Computed values

Within DFT (r2SCAN), monoclinic yttrium pentaphosphide (space group P2₁/m, No. 11) is found to have a ρ of 3.30 g/cm³ and a cohesive energy (E_coh) of 4.17 eV per atom.
Within DFT (r2SCAN), C54 titanium digermanide (space group Fddd, No. 70) is found to have a ρ of 6.76 g/cm³, a cohesive energy (E_coh) of 4.54 eV per atom and a total density of states (TDOS) at EF of 0.33 per eV per atom. Measurements on it find a density of 6.69 g/cm³ (TiSi2 type, X-ray).
monoclinic Cu₂SiTe₃ (space group Cc, No. 9) was studied in r2SCAN+rVV10, where its ρ equals 5.80 g/cm³, its formation energy with respect to competing phases equals 21 meV atom⁻¹ and its cohesive energy (E_coh) equals 3.51 eV per atom. As measured, Cu2SiTe3 (cubic) has a density of 5.47 g/cm³ (possibly tetragonal).
Within r2SCAN0, tetragonal Sn₈CrSr₇F₄₈ (space group I4/mmm, No. 139) is found to have a ρ of 3.26 g/cm³ and a formation energy with respect to competing phases of 28 meV atom⁻¹.
Within DFT (r2SCAN), orthorhombic ZrLa₂S₅ (space group Pnma, No. 62) is found to have a ρ of 4.95 g/cm³, a formation energy with respect to competing phases of -52 meV atom⁻¹ and a cohesive energy (E_coh) of 5.84 eV per atom. Experimentally, it has a density of 5.05 g/cm³.
Within DFT (r2SCAN), monoclinic RuInO₄ (space group P2₁/c, No. 14) is found to have a ρ of 6.61 g/cm³, a formation energy with respect to competing phases of 5 meV atom⁻¹ and a cohesive energy (E_coh) of 4.71 eV per atom.
VAgAl (space group P4/nmm) was studied in DFT (r2SCAN), where its ρ equals 6.79 g/cm³, its cohesive energy (E_coh) equals 3.88 eV per atom and its total density of states (TDOS) at EF equals 0.41 per eV per atom.
Within DFT (r2SCAN), Ag2CdSnSe3S (space group Cm) is found to have a ρ of 5.49 g/cm³, a formation energy with respect to competing phases of 3 meV atom⁻¹ and a cohesive energy (E_coh) of 2.99 eV per atom.